Formula & System & measured & Theory & Conduction band minimum below the vacuum level [eV] \\
\hline
hexagonal BN & 2D form, 3 monolayers & BN (cubic, F-43m): electron affinity -0.3 eV & r2SCAN+rVV10 & 1.17 \\